* reaction of W(CH₃)₄(OH)₂ with H₂O to form W(CH₃)₃(OH)₃ and CH₄ in the gas phase: ωB97X-D3(BJ) W-O bond length in the first product (bond formed by the reaction) 1.88 angstrom, Mayer bond order of the new W-O bond in the first product 1.17, Hirshfeld atomic charge of tungsten in product 1 0.74 e, r_H–C (new bond in product 2) 1.10 angstrom, H–C Mayer bond order in the second product (new bond) 1.00